Simulation summary

| Compound | System | Method | Remark | Core-level Ni 2p3/2 binding-energy shift (relative to the substrate's own line) [eV] |
|---|---|---|---|---|
| bare Pnma-NiSi(010) (shortest cell edge along b) | surface Ni atom (bonded to 5 Si, and to As of the adsorbate; 0.1 Å below the adsorbate-free surface's top heavy atom) beside reacted AsH3 (split into AsH (on Ni and Si) and 2 × H (on Si)), coverage 0.89 per nm² | RPBE ΔSCF on r2SCAN+rVV10 geometries | its lab check passed, but had no case like this; the thin slab distorts; the surface is metastable, as it has a lower form; other products may be lower | -0.55 |